When a neutral manganese-site vacancy (V_Mn) in manganese monosulfide in R-3m (cell size N_atoms = 28) is calculated with DFT-LDA (remark: doubtful: the moment doesn't fit the electron count, so bands are partly filled on this k-mesh), the net spin moment of the cell is 3.842 μB and the largest spin moment on one atom is 4.434 μB.
When a silver dopant on a ruthenium site (Ag_Ru) in Ru2CoSn in Fm-3m (site fraction 1/16) is calculated with GGA-PBE (remark: doubtful), the net spin moment of the cell is 24.62 μB.
We ran GGA-PBE on neutral antisite platinum on the nickel sublattice (Pt_Ni) in NiPtF6 in R-3 (cell size N_atoms = 32) (remark: doubtful: the moment doesn't fit the electron count, so bands are partly filled on this k-mesh) and found that its net spin moment of the cell is 5.673 μB and its largest spin moment on one atom is 1.722 μB.
We ran GGA-PBEsol on a neutral indium-site vacancy (V_In) in InAlAsP in Pmm2 (cell size N_atoms = 32) (remark: doubtful: the moment doesn't fit the electron count, so bands are partly filled on this k-mesh) and found that its net spin moment of the cell is 0.719 μB and its largest spin moment on one atom is 0.082 μB.
We ran GGA-PBEsol on a neutral Na vacancy in Na3SbO3 in I-43m (28-atom cell) and found that its net spin moment of the cell is 0.994 μB and its largest spin moment on one atom is 0.077 μB.
When a neutral N interstitial in ZnGeN2 in R3m (28-atom cell) is calculated with DFT-LDA (remark: doubtful: the moment doesn't fit the electron count, so bands are partly filled on this k-mesh), the net spin moment of the cell is 0.557 μB and the largest spin moment on one atom is 0.136 μB.
When a gallium dopant on a tin site (Ga_Sn) (site 2 of 3) in HfSn3O8 in Pmmm (site fraction 1/6) is calculated with GGA-PBE, the net spin moment of the cell is 0.915 μB and the largest spin moment on one atom is 0.137 μB.
We ran optB88-vdW on a magnesium dopant on an aluminum site (Mg_Al) (site 2 of 2) in GaAlN2 in P3m1 (site fraction 1/8) (remark: doubtful: the moment doesn't fit the electron count, so bands are partly filled on this k-mesh) and found that its net spin moment of the cell is 0.646 μB and its largest spin moment on one atom is 0.119 μB.